Calculated properties

| compound | symmetry | system | theory | calculated band gap [eV] |
|---|---|---|---|---|
| VTaO4 | No. 14 | (010) surface, 7.0 Å film | DFT-HSE06 | 2.73 |